Calculated properties

- EuC2 [I4/mmm]: r²SCAN density 5.82 g/cm³, energy above competing phases 37 meV/atom, cohesive energy 5.99 eV/atom, states at Fermi level 0.82 per eV per atom